First-principles data

BaB2Se6 in Cmce was studied in diffusion Monte Carlo on cohesion (with LDA's fixed nodes, against r²SCAN), where its DMC correction to the cohesive energy equals -0.04 eV atom⁻¹.
Within r²SCAN+rVV10, P4O7Se(110) in #2 is found to have an E_surf of 0.16 J/m2.
Within hybrid DFT (HSE06), Cu3V2O8 in #2 (remark: the magnetic order is undecided) is found to have a largest atom-resolved magnetic moment of 0.75 μ_B and a spontaneous magnetization of 0.00 T.
defect chalcopyrite MgGa2Se4 was studied in DFT (r2SCAN), where its density equals 4.44 g/cm³, its decomposition energy (negative if stable) equals -15 meV per atom and its E_coh equals 3.44 eV atom⁻¹.
murdochite-type Mg6MnO8 was studied in PBEsol+DMFT at 600 K, paramagnetic, where its largest DMFT instantaneous local moment m_inst along the spin quantisation axis equals 3.20 μ_B and its largest persistent on-site moment along one axis in the paramagnetic DMFT solution equals 3.00 μ_B.
Within derived from AFQMC on cohesion (with the RPA's size correction), Li2ZnGeS4 in I-42m is found to have a correlation part of the cohesive energy of 1.33 eV atom⁻¹.
distorted rutile MoO2 was studied in r²SCAN0, where its magnetization M equals 0.00 μB per atom.
SbSiSe3 in #148 was studied in r²SCAN+rVV10, where its mean atomic volume equals 26.4 Å³/atom.